First-principles data

WC gives CaAg<sub>2</sub>GeSi (space group I4mm) a DOS within ~0.4 eV of E<sub>F</sub> of 0.317 states/eV per atom.

HSE06 predicts that Ir<sub>Sc</sub> in discandium carbide (space group P-3m1) (substitution level 1/18) has a DOS within ~0.4 eV of E<sub>F</sub> of 0.355 states/eV per atom.

HSE06 gives W<sub>Ta</sub> in Zr<sub>2</sub>TaRh (space group P4/mmm) (substitution level 1/8) a DOS within ~0.4 eV of E<sub>F</sub> of 0.602 states/eV per atom.

v2-sregTM gives Cu<sub>Hf</sub> in AlB2-type hafnium diboride (space group P6/mmm) (substitution level 1/8) a DOS within ~0.4 eV of E<sub>F</sub> of 0.150 states/eV per atom.

r2SCAN+D3(BJ) gives Vac<sub>W</sub>[0] in WNbS<sub>4</sub> (space group P-6m2) (24-site supercell) a DOS within ~0.4 eV of E<sub>F</sub> of 0.611 states/eV per atom.

PBEsol gives Mg<sub>14</sub>CuAl (space group P-6m2) a DOS within ~0.4 eV of E<sub>F</sub> of 0.355 states/eV per atom.

r2SCAN predicts that W substituting for Mo in MoPt2Cu (space group P4/mmm) (1 in 8) has a DOS within ~0.4 eV of E<sub>F</sub> of 0.566 states/eV per atom.

PBEsol gives a neutral Ti interstitial in Ti5Pd (space group P4/mmm) (24-atom cell) a DOS within ~0.4 eV of E<sub>F</sub> of 1.129 states/eV per atom.

r2SCAN+SOC predicts that B<sub>i</sub>[0] in Ta<sub>3</sub>W<sub>2</sub>Mo<sub>3</sub> (space group R-3m) (32-site supercell) has a DOS within ~0.4 eV of E<sub>F</sub> of 0.506 states/eV per atom.

AM05 gives Ti<sub>8</sub>Al<sub>7</sub>Ge (space group Imma) (distant dopant pair) a DOS within ~0.4 eV of E<sub>F</sub> of 0.850 states/eV per atom.

vdW-DF3-opt2 gives Vac<sub>Al</sub>[0] (site 4 of 9) in Pt<sub>5</sub>NiAl<sub>9</sub> (space group P3m1) (45-site supercell) (remark: doubtful) a DOS within ~0.4 eV of E<sub>F</sub> of 0.249 states/eV per atom.

HISS gives Si<sub>Ga</sub> (site 1 of 3) in MnGa (space group R-3m) (substitution level 1/13) a DOS within ~0.4 eV of E<sub>F</sub> of 0.384 states/eV per atom, a spin polarization near E<sub>F</sub> of -36.49 % and a largest on-site spin moment of 3.817 Bohr magnetons.

TASK gives TaNbSi<sub>2</sub>P<sub>2</sub> (space group P4mm) a DOS within ~0.4 eV of E<sub>F</sub> of 0.191 states/eV per atom.

LAK predicts that B<sub>N</sub> (site 1 of 2) in Ti<sub>8</sub>CN<sub>3</sub> (space group P-4m2) (substitution level 1/6) has a DOS within ~0.4 eV of E<sub>F</sub> of 0.534 states/eV per atom.

TM predicts that Al<sub>Ga</sub>[0] in YPt<sub>4</sub>GaAl<sub>2</sub> (space group R-3m) (32-site supercell) has a DOS within ~0.4 eV of E<sub>F</sub> of 0.264 states/eV per atom.

HSE06 gives Mn<sub>Co</sub> (next to 2 Co, 4 Cr and 6 Hf) in HfCrCo (space group Amm2) (substitution level 1/12) a DOS within ~0.4 eV of E<sub>F</sub> of 0.577 states/eV per atom.

PBEsol predicts that a neutral Ta-on-W antisite (next to 1 Mo and 7 Ta) in Ta5W6Mo (space group Immm) (24-atom cell) has a DOS within ~0.4 eV of E<sub>F</sub> of 0.635 states/eV per atom.

AM05 gives Co<sub>2</sub>Al<sub>5</sub> (space group P6<sub>3</sub>/mmc) a DOS within ~0.4 eV of E<sub>F</sub> of 0.287 states/eV per atom.

HSE06 gives Sc<sub>3</sub>P (space group Pnma) a DOS within ~0.4 eV of E<sub>F</sub> of 0.529 states/eV per atom.

PBEsol predicts that Vac<sub>Ta</sub>[0] in Ta<sub>2</sub>CN (space group P-6m2) (36-site supercell) has a DOS within ~0.4 eV of E<sub>F</sub> of 0.490 states/eV per atom.

PBEsol predicts that Zn<sub>In</sub> in Sc<sub>3</sub>PtAu<sub>2</sub>In<sub>3</sub> (space group P31m) (substitution level 1/9) has a DOS within ~0.4 eV of E<sub>F</sub> of 0.523 states/eV per atom.

PBEsol gives a neutral Si interstitial in Si7C5Ge2 (space group Imm2) (28-atom cell) a DOS within ~0.4 eV of E<sub>F</sub> of 0.128 states/eV per atom.

LDA gives Vac<sub>Zr</sub>[0] (next to 3 C and 3 N) in Zr<sub>7</sub>C<sub>2</sub>N<sub>5</sub> (space group P-1) (28-site supercell) a DOS within ~0.4 eV of E<sub>F</sub> of 0.228 states/eV per atom.

r2SCAN predicts that B<sub>i</sub>[0] in Zr<sub>2</sub>PtGa<sub>3</sub> (space group P6<sub>3</sub>/mmc) (36-site supercell) has a DOS within ~0.4 eV of E<sub>F</sub> of 0.591 states/eV per atom.